Computed values

A substitutional rhodium impurity at the magnesium site (Rh_Mg) in B1 MgO (charge +2, spin 1/2, about D4h symmetry, nucleus: O with 6 Mg at 2.09 to 2.13 Å, 3.62 Å from the atom with the most spin, mean of 8 alike) was studied in HSE06 hybrid DFT, where its principal component of A(¹⁷O) with the smallest absolute value equals -0.03 MHz, its ¹⁷O A-tensor eigenvalue of intermediate magnitude equals 0.09 MHz, its largest-magnitude principal value of the ¹⁷O hyperfine tensor equals -1.70 MHz and its core correction A1c to the ¹⁷O Fermi-contact hyperfine coupling equals 0.34 MHz. Si on C's site next to interstitial N in 4H-SiC (P63mc) (4H polytype, charge +1, C1 symmetry) was studied in PBEsol at r2SCAN's lattice, where its interatomic distance d_N–Si from the defect N, averaged over 3 adjacent Si atoms equals 1.714 Å. Within rev-vdW-DF2//r2SCAN+rVV10, the reaction Zn(C2H5)2(g) → ZnC2H5* + C2H5* (dissociative adsorption; ZnC2H5 goes to the N rest atom and C2H5 to the Ga adatom) at an adatom and the nearest rest atom (bare Ga and bare N) on clean GaN(000-1)-2×2 with Ga adatoms (1.05 nm² cell) (remark: not checked against measurements) is found to have an energy change on going from the separated reactants to the product of -3.34 eV. Within binary-encounter-Bethe (BEB) theory on Hartree-Fock orbitals with an ωB97M-V threshold, gaseous MoF3Cl2 (name: dichlorotrifluoromolybdenum) (remark: not checked against measurements; its ionization threshold is unsure) is found to have a ⟨σ_ion v⟩ for Maxwellian electrons at kT_e = 2 eV of 1e-16 m³/s, a ⟨σ_ion v⟩ for Maxwellian electrons at kT_e = 3 eV of 1.1e-15 m³/s and a ⟨σ_ion v⟩ for Maxwellian electrons at kT_e = 5 eV of 9.2e-15 m³/s. Within HSE06 hybrid DFT, C on O's site next to F on O's site in HfO2 (Pca21) (charge +2, spin 1/2, on the O site with 3 Hf at a mean 2.10 Å and the O site with 3 Hf at a mean 2.10 Å, about C1 symmetry, nucleus: Hf with 6 O at 2.04 to 2.26 Å and 1 C at 2.47 Å, 2.47 Å from the atom with the most spin) (remark: the electron may be partly the host's own) is found to have a Voronoi spin population of the atom of 0.068 electrons, a s-orbital spin population in the atom's PAW sphere of 0.003 electrons, a local p-channel spin population (PAW-sphere projection) of 0.005 electrons and a d-orbital spin population in the atom's PAW sphere of 0.045 electrons. Within r2SCAN + transition-state theory, H interstitial in amorphous Ga-Zn-O (Ga:Zn = 1:5) (realization no. 2 of the 150-atom cell) (remark: a learned potential made the glass; the activation energy is too high, to judge by measurements) is found to have a lg(D / cm² s⁻¹) at 100 °C, Fermi level at EC, with trapping at charge -1 of -21.3, a lg(D / cm² s⁻¹) at 200 °C, Fermi level at EC, with trapping at charge -1 of -17.0, a lg(D / cm² s⁻¹) at 300 °C, Fermi level at EC, with trapping at charge -1 of -14.1 and a lg(D / cm² s⁻¹) at 400 °C, Fermi level at EC, with trapping at charge -1 of -12.1. Re on In's site in bixbyite In2O3 (Ia-3) (on the In site with 6 O neighbours at a mean 2.19 Å, net spin 0 μB at charge +4 and 1 μB at charge +3) was studied in HSE06 hybrid DFT (remark: from an extrapolated curve; such barriers missed their lab check, and real ones can be far lower), where its classical e⁻ capture barrier (CCD curve crossing, q_initial = +4) equals 0.39 eV. Within r2SCAN ΔSCF, an O atom (neighbours Ga at 1.82 Å (which has 4 O), Ga at 1.85 Å (4 O), Zn at 1.97 Å (4 O)) in amorphous In-Ga-Zn oxide (In:Ga:Zn = 1:2:1) (defect-free, quenched sample 5) (remark: not checked against measurements; a learned potential made the glass) is found to have a ΔEB(O 1s) with respect to the pristine-film O average of 0.01 eV. Within PBEsol + harmonic transition-state theory on rescaled r2SCAN geometries and vibrations, B_i migration in cubic CoSi (P213, no. 198) (p(B2H6) = p(H2) = 1 bar, assuming a dilute solution and no compound formation) (remark: not checked against measurements) is found to have a log10 permeability in atoms/(m·s) at 100 °C of -29.6, a log10 permeability in atoms/(m·s) at 400 °C of -4.0 and a log10 permeability in atoms/(m·s) at 800 °C of 8.0. Within harmonic transition-state theory on RPBE//rev-vdW-DF2, the reaction (CH3)2NNH2* → CH3N(CH2)NH2* + H* on Mo(110) precovered with 1.7 C6H6 per nm² (1.75 nm² cell) (remark: any barrier to entering the layer is left out; may be too fast, as any rise to the separated fragments isn't counted) is found to have a log₁₀ of the reaction probability per gas-surface collision at 300 °C, without blocking by the layer of -9.2. Within transition-state theory on rev-vdW-DF2//r2SCAN+rVV10, the etch step (*O)SiF3 + H(g) → *O• + SiHF3(g) (H• breaking the last Si-O back bond, from the Si side; once the site has reacted with 1 HF) on α-quartz SiO2(0001) with 9.7 geminal silanols per nm² (1.44 nm² cell) (remark: r2SCAN+rVV10 missed its lab check on barriers; a lower path may exist; semilocal DFT tends to lower or remove radicals' barriers; the products lie above the transition state) is found to have a log₁₀ of the barrier-crossing rate (s⁻¹ per free site) from the gas phase at 25 °C and 1 Torr of -21.3, a log₁₀ of the barrier-crossing rate (s⁻¹ per free site) from the gas phase at 250 °C and 1 Torr of -10.0 and a log₁₀ of the barrier-crossing rate (s⁻¹ per free site) from the gas phase at 600 °C and 1 Torr of -4.1. Within ωB97X-D3(BJ), gaseous Cu(nacnac)(CNMe)⁺ (doublet, cation of: (N,N'-dimethyl-2,4-pentanediiminato)(methyl isocyanide)copper) is found to have a ZPE correction of 6.575 eV.